Measurements on Hf2S (P63/mmc) find a density of 11 g/cm³ (x-ray). r2SCAN predicts that Hf2S [P63/mmc] has a crystal density of 11.11 g/cc, an energy above the convex hull of competing phases of -44 meV atom⁻¹, an atomization energy per atom of 6.40 eV atom⁻¹ and a DOS at the Fermi level of 0.37 per eV per atom.